gaseous Si(vinyl)F, name: fluoro(vinyl)silicon / CCSD(T)//ωB97X-D3(BJ) (remark: not checked against measurements) / ionization energy without geometry relaxation: 9.18 eV / adiabatic ionization energy: 8.81 eV / vertical EA: 0.42 eV / electron affinity E(optimized neutral) − E(optimized anion): 0.70 eV / vertical detachment energy (VDE) of the anion: 0.80 eV
gaseous GeHCl2, name: dichlorogermyl radical / PBE0-D3(BJ)//ωB97X-D3(BJ) (remark: not checked against measurements) / ionization energy without geometry relaxation: 9.27 eV / adiabatic ionization energy: 8.22 eV / vertical EA: 2.06 eV / electron affinity E(optimized neutral) − E(optimized anion): 2.92 eV / vertical detachment energy (VDE) of the anion: 3.49 eV
gaseous (COF)2, name: oxalyl fluoride / B2GP-PLYP-D3(BJ)//ωB97X-D3(BJ) / ionization energy without geometry relaxation: 12.43 eV / adiabatic ionization energy: 12.01 eV / electron affinity E(optimized neutral) − E(optimized anion): 1.45 eV
gaseous BH(OH)2, name: dihydroxyborane / r²SCAN-D4//ωB97X-D3(BJ) (remark: not checked against measurements) / ionization energy without geometry relaxation: 11.89 eV / adiabatic ionization energy: 10.73 eV
gaseous SnMe2(OH), name: hydroxodimethyltin / ωB97M-V//ωB97X-D3(BJ) (remark: not checked against measurements) / ionization energy without geometry relaxation: 7.58 eV / adiabatic ionization energy: 6.62 eV / vertical EA: 1.20 eV / electron affinity E(optimized neutral) − E(optimized anion): 1.87 eV / vertical detachment energy (VDE) of the anion: 2.42 eV
gaseous RhCp2, name: bis(cyclopentadienyl)rhodium / PBE0-D3(BJ)//ωB97X-D3(BJ) (remark: not checked against measurements) / ionization energy without geometry relaxation: 4.96 eV / adiabatic ionization energy: 4.76 eV / electron affinity E(optimized neutral) − E(optimized anion): 0.22 eV / vertical detachment energy (VDE) of the anion: 0.81 eV
gaseous AlMe(SH), name: methyl(sulfanyl)aluminium / PBE0-D3(BJ)//ωB97X-D3(BJ) (remark: not checked against measurements) / ionization energy without geometry relaxation: 7.58 eV / adiabatic ionization energy: 6.76 eV / vertical EA: 0.94 eV / electron affinity E(optimized neutral) − E(optimized anion): 1.31 eV / vertical detachment energy (VDE) of the anion: 1.61 eV
gaseous Zr(NCO)4, name: tetrakis(isocyanato)zirconium / PBE0-D3(BJ)//ωB97X-D3(BJ) (remark: not checked against measurements) / ionization energy without geometry relaxation: 10.57 eV / adiabatic ionization energy: 10.42 eV / vertical EA: 1.23 eV / electron affinity E(optimized neutral) − E(optimized anion): 1.68 eV / vertical detachment energy (VDE) of the anion: 2.53 eV